Simulation summary

Within a learned potential, La$_2$Cu$_2$In [P4/mbm] (pair: Cu In) is found to have an energy cost of the most favorable two-atom site exchange from a machine learning interatomic potential, in cells relaxed by that potential and not by DFT of 1.35 eV and an energy above the parent crystal of the most favorable other chemical ordering, from a machine-learning interatomic potential in cells optimized by it and not by DFT (smallest cells, or any if clearly below the parent) of 122 meV atom⁻¹. L21 ScPt$_2$In was studied in r2SCAN+rVV10, where its magnetization M equals 0.00 Bohr magnetons per atom.